According to DFT-r2SCAN, a thin (001)-oriented layer of Fe$_2$Ir$_5$Ni$_2$ (about 11 Å thick (on the ordered crystal's own axes), with Ru for the outermost Fe) has a mean density of states in a window of roughly ±0.2 eV centred on E$_F$ of 1.098 states/eV per atom, a spin polarization near E$_F$ of -2.57 % and a largest single-site spin moment (m$_{max}$) of 3.042 μB. According to DFT-PBEsol, the (100) surface of Sn2SiGe2 [C2/m] (9.4 Å film) (remark: doubtful) has a mean density of states in a window of roughly ±0.2 eV centred on E$_F$ of 0.546 states/eV per atom.